PBEsol predicts that a (11-20)-oriented CoNi surface [No. 187] (thickness t = 8.6 Å) has a net magnetic moment μ of 1.26 μB per atom.
PBE gives FeTeS [No. 31] an orientationally averaged effective hole mass (harmonic average) of 0.652 mₑ.
PET-OMat-S (machine-learned potential) predicts that ordered Zn0.75Cd0.25As2 [No. 21] has a K_0 of 38 GPa.
r2SCAN predicts that ordered Ta0.8Nb0.2N [No. 187] has an electronic DOS in a window of about ±0.4 eV centered on the Fermi energy of 0.048 states/eV per atom.